* amorphous Ge24Se29Te27S20: r²SCAN+rVV10 (remark: a learned potential made the glass) dens. 4.269 g/cm3, Young's modulus 17.330 GPa, mean coordination number 2.500, bond length averaged over all bonds 2.425 angstrom, formation energy -0.131 eV/atom
* amorphous HfSiON (24.3 at.% Hf, 11.4 at.% Si, 50.2 at.% O and 14.1 at.% N): r²SCAN+rVV10 (remark: a learned potential made the glass; this method failed its lab check; its conductivities tend to be low) kAF (T = 300 K) 0.681 W/(m K), α(300 K) 0.294 mm²/s